r2SCAN meta-GGA run on H diffusion along the Σ17 (530)[001] symmetric tilt grain boundary in bcc Mo (remark: this method missed its lab check) finished: segregation energy from its most stable site in bulk Mo (negative if bound) = -0.79 eV